LAK on r2SCAN geometries predicts that an O atom (bonded to 1 In and 2 Ga at 1.85 to 2.18 Å) in amorphous In-Ga-O with In:Ga = 1:5 (sample 6, generated by quenching, no defect introduced) (remark: such values missed their lab check; a learned potential made the glass) has a ¹⁷O NMR quadrupolar coupling parameter C_Q of 5.04 MHz. LAK on r2SCAN geometries gives an O atom (bonded to 2 In and 2 Zn; 2.78 Å from the defect) at an O vacancy holding one H (charge +1; as H on metal; the missing O was bonded to 4 In and 1 Zn; nearest metals Zn at 2.1 Å, In at 2.3 Å, In at 2.3 Å, In at 2.5 Å and In at 2.7 Å) in amorphous In-Zn-O with In:Zn = 2:1 (remark: such values missed their lab check; a learned potential made the glass) a ¹⁷O NMR quadrupolar coupling parameter C_Q of 2.14 MHz.